Computed values

Within rVV10, β-oxygen (space group R-3m, #166) ((0001)-plane biaxial strain: -2%) (remark: doubtful) is found to have an orientationally averaged effective hole mass (harmonic average) of 3.884 m_e.

Within DFT (LDA), trigonal Cl6Mo (space group P-31m, #162) (pressure: 2 GPa) (remark: doubtful) is found to have an orientationally averaged effective hole mass (harmonic average) of 1.631 m_e.

rhombohedral NaO6SbSc2 (space group R3, #146) was studied in DFT-PBEsol (remark: doubtful), where its orientationally averaged effective hole mass (harmonic average) equals 4.605 m_e.

orthorhombic MgS3Se2Zn4 (space group Imm2, #44) was studied in vdW-DF2, where its orientationally averaged effective hole mass (harmonic average) equals 0.362 m_e.